First-principles data

4H-SiC / r²SCAN / energy per atom referenced to the R3m structure -0.52 meV per atom